WC predicts that Co1 Pb2 S4 Zn1 (P4/mmm, no. 123) (pressurized to 2 GPa) has an electronic DOS in a window of about ±0.2 eV centered on the Fermi energy of 0.565 states/eV per atom, a spin polarization around the Fermi energy of -72.57 % and a highest spin moment of any atom of 1.365 μ_B.
DFT (PBE) gives ordered Ta<sub>0.5</sub>Nb<sub>0.5</sub>P (P4/mmm, no. 123) (remark: doubtful) an electronic DOS in a window of about ±0.2 eV centered on the Fermi energy of 0.716 states/eV per atom and an average v<sub>F</sub> of 6.093 10⁵ m/s.
TPSS predicts that cubic Laves phase Au<sub>2</sub>Bi (pressurized to 1 GPa) has an electronic DOS in a window of about ±0.2 eV centered on the Fermi energy of 0.223 states/eV per atom.
DFT (r2SCAN) predicts that ordered Sn<sub>0.25</sub>Ge<sub>0.75</sub> (R3m, no. 160) (under uniaxial strain of -1% in the [11-20] direction) has an electronic DOS in a window of about ±0.2 eV centered on the Fermi energy of 0.034 states/eV per atom, an E<sub>strained</sub> − E<sub>unstrained</sub> of 0.945 meV/atom and a uniaxial stress σ (positive in tension) of -1.038 GPa.
DFT-LDA predicts that Au1 Be1 (R-3m, no. 166) has an electronic DOS in a window of about ±0.2 eV centered on the Fermi energy of 0.304 states/eV per atom, an isotropic shear modulus μ (Hill approximation) of 31.26 GPa, a VRH-averaged elastic modulus E of 88.48 GPa and an E − E(P213) of 276.1 meV/atom.
DFT-LDA predicts that TiReS4 (P-6m2) has an electronic DOS in a window of about ±0.2 eV centered on the Fermi energy of 0.706 states/eV per atom.
DFT (PBEsol) predicts that a sheet of TaMoS2Se2 has an electronic DOS in a window of about ±0.2 eV centered on the Fermi energy of 0.605 states/eV per atom.
SCAN gives ordered Si<sub>2.5</sub>Ge<sub>0.5</sub>C<sub>2</sub> (Imm2, no. 44) (under uniaxial strain of -3% in the [010] direction) an electronic DOS in a window of about ±0.2 eV centered on the Fermi energy of 0.069 states/eV per atom.
DFT-LDA gives NiAs-type molybdenum mononitride an electronic DOS in a window of about ±0.2 eV centered on the Fermi energy of 0.765 states/eV per atom and an average v<sub>F</sub> of 3.796 10⁵ m/s.
DFT (PBEsol) predicts that Nb1 Ta2 W3 (Cmmm, no. 65) has an electronic DOS in a window of about ±0.2 eV centered on the Fermi energy of 0.704 states/eV per atom.
TPSS predicts that CoAgO4 (Amm2) (on the lattice of CoCuO4) has an electronic DOS in a window of about ±0.2 eV centered on the Fermi energy of 0.614 states/eV per atom.
DFT (r2SCAN) gives P2 Rb1 Sb1 (Fd-3m, no. 227) an electronic DOS in a window of about ±0.2 eV centered on the Fermi energy of 0.929 states/eV per atom.